Simulation summary

According to GGA-PBEsol, PbSnTeSe (P21/m) has an atomic volume of 29.7 Å3/atom.
According to GGA-PBEsol, SbGa3Se4Te2 (Cm) has a wavenumber of the lowest-lying optical phonon at the Brillouin zone centre (negative if imaginary) of 32.84 cm-1.
According to GGA-PBEsol, the K-Sr-Mg-In compound KSrMgIn (F-43m) has an atomic volume of 34.6 Å3/atom.
According to GGA-PBEsol, the Au-Cu compound AuCu (P-6m2) has a resistivity–mean free path product in the basal plane of 7.939 10⁻¹⁶ Ω m² and a ρ × λ parallel to the c axis of 7.993 10⁻¹⁶ Ω m².